Calculated properties

* Mg2Cd3TeS4 [I-4m2]: r²SCAN+rVV10 shifted to the HSE06 gap ordinary-ray index of refraction at a wavelength of 589 nm 2.46, refractive index for 589 nm light polarised parallel to the c-axis 2.44
* hexagonal Nb4CP2 [P-62m, no. 189]: r²SCAN ⟨V_Bader⟩(Nb) 13.5 Å^3, ⟨V_Bader⟩(C) 11.5 Å^3, ⟨V_Bader⟩(P) 18.2 Å^3
* Ba2SrCrN4 [Pmmn]: r²SCAN mean Bader charge on barium atoms 1.39 e, mean Bader charge on strontium atoms 1.47 e, mean Bader charge on chromium atoms 1.77 e, mean Bader charge on nitrogen atoms -1.51 e
* rhombohedral Lu6IrO12 [R-3, no. 148]: r²SCAN ratio of bulk to shear moduli (K/G) 2.22, longitudinal sound velocity vL 5.17 km s⁻¹, shear wave velocity 2.74 km s⁻¹, Debye velocity 3.06 km s⁻¹, Debye temperature θD 391 K, minimum lattice contribution to the thermal conductivity 1.1 W/(m·K)